Computed values

PBEsol+D3 gives a neutral indium antisite on the bismuth site (In_Bi) in indium bismuth oxide (InBiO4) (space group P2/c) (24-atom cell, from the pure elements) (remark: doubtful: it includes the strain energy of another functional's geometry) an energy of formation of 1.12 eV.